DFT results

formula; symmetry; functional; result
LaMg3Al8; P3m1; DFT (r2SCAN); net spin moment 0.00 μ_B/atom
ThCu2Ga2; P4/nmm; DFT (r2SCAN); bulk modulus B0 118 GPa
Mg2HgF6; P42/mnm; r2SCAN+rVV10; "D_calc 5.38 g/cm³; E_hull (compound itself excluded from the hull) 56 meV per atom; cohesive energy 4.15 eV/atom"
Y5Tl2Te2; Cmce; r2SCAN+rVV10; lowest formation energy of an AB + BA antisite defect pair 0.79 eV